Calculated properties

the gas-phase dissociative ionization e⁻ + SiF3(OAc) → SiF2(OAc)⁺ + F + 2 e⁻
functional: PBE0-D3(BJ)//ωB97X-D3(BJ)
remark: not checked against measurements
0 K thermochemical threshold energy: 13.21 eV

transition state in the aqueous cleavage of the Si-Si bond of SiH3-SiH3 (a cluster model of silicon) by HF with H3O⁺, 3 further explicit waters, etchant at 1 mol/L, its parts already together, direct path with no adduct; at this point: Si-F forms, Si-Si breaks and 3 H transfers
functional: B3LYP-D4/C-PCM
silicon–silicon separation along the bond to the leaving group: 2.821 angstrom
magnitude of the imaginary frequency ν‡: 85 cm⁻¹
Si···F distance for the bond being formed: 1.729 angstrom
angle between the forming bond and the leaving-group bond: 168 degrees